DFT results

3C-SiC (F-43m), Sc on C's site, charge +1, Sc relaxed off the site, like an interstitial beside a vacancy, no free-carrier scattering, 1e20 defects/cm³ by HSE06 (partly with r²SCAN force constants) + T-matrix and Boltzmann transport (remark: the same calculation in r2SCAN missed its lab check on dopants that give free carriers; the defect's scattering is probably a little low; may not be converged in the phonon mesh; from a small supercell, whose images affect the defect strongly) -> lattice thermal conductivity at 300 K (free paths limited by boundaries to 20 nm) 24.6 W/(m K), lattice thermal conductivity at 300 K (free paths limited by boundaries to 100 nm) 46.7 W/(m K), lattice thermal conductivity at 300 K (free paths limited by boundaries to 1000 nm) 80.3 W/(m K)
c-BAs, Al(B), 1 × 10²⁰ neutral defects per cubic centimeter by PBEsol (partly with r²SCAN force constants) + T-matrix and Boltzmann transport (remark: the same calculation in r2SCAN missed its lab check) -> lattice thermal conductivity at 300 K (free paths limited by boundaries to 20 nm) 18.6 W/(m K), lattice thermal conductivity at 300 K (free paths limited by boundaries to 100 nm) 51.4 W/(m K), lattice thermal conductivity at 300 K (free paths limited by boundaries to 1000 nm) 110 W/(m K)